First-principles data

ε-indium monoselenide (ε_biax = +2% in the (0001) plane, all other strains zero) was studied in PBE+D3(BJ), where its strain energy per atom equals 5.099 meV atom⁻¹ and its mean in-plane stress (negative in compression) equals 1.594 GPa.
orthorhombic Pd₂NiB₃ (space group Cmcm, no. 63) (+2% strain applied along the [010] axis) was studied in CHGNet 0.3.0 (machine-learned potential), where its strain energy per atom equals 0.912 meV atom⁻¹ and its applied uniaxial stress (σ > 0 for tension) equals 1.491 GPa.
monoclinic ordered Hf₀.₂₅Ti₀.₇₅O₂ (space group C2/m, no. 12) (-1.5% strain applied along the [001] axis) was studied in PET-OMat-S+D3(BJ) (machine-learned potential), where its strain energy per atom equals 1.027 meV atom⁻¹ and its applied uniaxial stress (σ > 0 for tension) equals -2.029 GPa.
Ni2Cu3 (space group C2/m) (+2% biaxial strain in the (001) plane) was studied in MACE-MPA-0 (machine-learned potential), where its strain energy per atom equals 5.470 meV atom⁻¹ and its mean in-plane stress (negative in compression) equals 3.694 GPa.
Within CHGNet 0.3.0 (machine-learned potential), monoclinic GST (Ge₂Sb₂Te₅) (space group Cm, no. 8) (biaxially strained by +2% in the (001) plane) is found to have a strain energy per atom of 1.921 meV atom⁻¹ and a mean in-plane stress (negative in compression) of 0.460 GPa.
tetragonal NiCu₃Al₄ (space group P4/mmm, no. 123) (biaxially strained by +1.5% in the (110) plane) was studied in PET-OMat-S (machine-learned potential), where its strain energy per atom equals 3.738 meV atom⁻¹ and its mean in-plane stress (negative in compression) equals 3.044 GPa.
Ga2PAs (space group Pmc21) (+3.6% uniaxial strain along [010]) was studied in GFN1-xTB (tight binding), where its strain energy per atom equals 8.316 meV atom⁻¹ and its applied uniaxial stress (σ > 0 for tension) equals 3.192 GPa.
rhombohedral bismuth cobaltite (BiCoO₃) (space group R3c, no. 161) (biaxially strained by -2% in the (0001) plane) was studied in GGA-PBEsol, where its strain energy per atom equals 9.707 meV atom⁻¹ and its mean in-plane stress (negative in compression) equals -6.908 GPa.
trigonal In₃GaSe₃S (space group P3m1, no. 156) (biaxially strained by +3% in the (0001) plane) was studied in PBE+D3(BJ), where its strain energy per atom equals 11.56 meV atom⁻¹ and its mean in-plane stress (negative in compression) equals 2.110 GPa.
Within rigid-ion Morse (force field), pyrophanite (MnTiO3) (space group R-3) (-1.5% biaxial strain in the (0001) plane) is found to have a strain energy per atom of 5.885 meV atom⁻¹ and a mean in-plane stress (negative in compression) of -5.705 GPa.
orthorhombic SrBiO₂I (space group Cmcm, no. 63) (biaxially strained by +0.5% in the (010) plane) was studied in SevenNet-0 (machine-learned potential), where its strain energy per atom equals 0.359 meV atom⁻¹ and its mean in-plane stress (negative in compression) equals 0.475 GPa.
tetragonal PbLaScO₄ (space group I4mm, no. 107) (+3% strain applied along the [001] axis) was studied in SevenNet-0 (machine-learned potential), where its strain energy per atom equals 0.984 meV atom⁻¹ and its applied uniaxial stress (σ > 0 for tension) equals 0.717 GPa.
Within MEAM (force field), AlN (space group Fm-3m) (+2% uniaxial strain along [111]) is found to have a strain energy per atom of 6.383 meV atom⁻¹ and an applied uniaxial stress (σ > 0 for tension) of 11.85 GPa.
Within GGA-PBE, tetragonal Sr₂HfTiO₆ (space group I4/m, no. 87) (biaxially strained by +2.25% in the (001) plane) is found to have a strain energy per atom of 10.94 meV atom⁻¹ and a mean in-plane stress (negative in compression) of 6.099 GPa.
Within GFN1-xTB (tight binding), hexagonal ordered Si₀.₅Ge₀.₅C (space group P-6m2, no. 187) (biaxially strained by -2.25% in the (10-10) plane) is found to have a strain energy per atom of 9.342 meV atom⁻¹ and a mean in-plane stress (negative in compression) of -3.724 GPa.
Mo3WS8 (space group Pmm2) (-0.8% biaxial strain in the (010) plane) was studied in CHGNet 0.3.0+D3(BJ) (machine-learned potential), where its strain energy per atom equals 1.632 meV atom⁻¹ and its mean in-plane stress (negative in compression) equals -1.833 GPa.
Within PET-MAD-S 1.6 (machine-learned potential), monoclinic LaY₅Al₂O₁₂ (space group Cm, no. 8) (+2.25% [001]/[010] shear strain) is found to have a strain energy per atom of 1.197 meV atom⁻¹ and a τ_shear of 1.267 GPa.
Co3Ni4Cu (space group P3m1) (-3% biaxial strain in the (10-10) plane, other dimensions held) was studied in EAM (force field), where its strain energy per atom equals 25.09 meV atom⁻¹ and its mean in-plane stress (negative in compression) equals -12.82 GPa.
monoclinic MnFe₃ (space group C2/m, no. 12) (+3% strain applied along the [001] axis) was studied in PET-OMat-S (machine-learned potential) (remark: doubtful), where its strain energy per atom equals 2.904 meV atom⁻¹ and its applied uniaxial stress (σ > 0 for tension) equals 2.445 GPa.
rhombohedral Sc₃GaO₆ (space group R3, no. 146) (biaxially strained by +3% in the (11-20) plane) was studied in PET-MAD-S 1.6 (machine-learned potential), where its strain energy per atom equals 17.17 meV atom⁻¹ and its mean in-plane stress (negative in compression) equals 7.842 GPa.
Within SevenNet-0 (machine-learned potential), Si5CGe4 (space group R3m) (+3% biaxial strain in the (0001) plane) is found to have a strain energy per atom of 9.975 meV atom⁻¹ and a mean in-plane stress (negative in compression) of 2.780 GPa.
Within GGA-PBE, MgZn3S4 (space group P3m1) (-0.75% biaxial strain in the (0001) plane) is found to have a strain energy per atom of 1.133 meV atom⁻¹ and a mean in-plane stress (negative in compression) of -1.094 GPa.
Within optB88-vdW, trigonal Se (space group P3221) (+0.8% biaxial strain in the (0001) plane) is found to have a strain energy per atom of 0.169 meV atom⁻¹ and a mean in-plane stress (negative in compression) of 0.205 GPa.
monoclinic Pt₃Zn₃Sn₂ (space group Pm, no. 6) (+3.6% [010]/[100] shear strain) was studied in PET-OMat-S (machine-learned potential), where its strain energy per atom equals 3.432 meV atom⁻¹ and its τ_shear equals 1.682 GPa.
Within non-SCC DFTB (tight binding), ideal β-cristobalite silica (+1.2% strain applied along the [001] axis) is found to have a strain energy per atom of 0.631 meV atom⁻¹ and an applied uniaxial stress (σ > 0 for tension) of 1.058 GPa.
Within MACE-MPA-0 (machine-learned potential), an isolated sheet of AsSbSeTe₂ (strained +3% along both in-plane axes) is found to have a strain energy per atom of 11.61 meV atom⁻¹ and an avg. in-plane σ_2D (tension > 0) of 1.980 N/m.
tetragonal Mn₆ZnGeC₂ (space group P4/mmm, no. 123) (+1.5% [001] uniaxial strain, lateral dimensions fixed) was studied in SevenNet-l3i5 (machine-learned potential), where its strain energy per atom equals 2.172 meV atom⁻¹ and its applied uniaxial stress (σ > 0 for tension) equals 3.902 GPa.
Within PET-OMat-S (machine-learned potential), rhombohedral Ti₂SiN (space group R-3m, no. 166) (biaxially strained by +0.75% in the (11-20) plane) is found to have a strain energy per atom of 1.071 meV atom⁻¹ and a mean in-plane stress (negative in compression) of 1.816 GPa.
trigonal ordered AlP₀.₅As₀.₅ (space group P3m1, no. 156) (biaxially strained by +2% in the (0001) plane) was studied in MACE-MPA-0 (machine-learned potential), where its strain energy per atom equals 9.094 meV atom⁻¹ and its mean in-plane stress (negative in compression) equals 3.242 GPa.
tetragonal NaTi₂CAs (space group P4mm, no. 99) (-3.6% strain applied along the [100] axis) was studied in GGA-PBEsol, where its strain energy per atom equals 8.142 meV atom⁻¹ and its applied uniaxial stress (σ > 0 for tension) equals -3.390 GPa.
InGaAl2Se6 (space group Cm) (+2.4% biaxial strain in the (001) plane) was studied in DFT-LDA, where its strain energy per atom equals 6.887 meV atom⁻¹ and its mean in-plane stress (negative in compression) equals 1.786 GPa.
Within GGA-PBEsol, monoclinic Zn₂GeSiN₄ (space group P2₁, no. 4) (ε_biax = +3% in the (001) plane, all other strains zero) is found to have a strain energy per atom of 26.28 meV atom⁻¹ and a mean in-plane stress (negative in compression) of 12.39 GPa.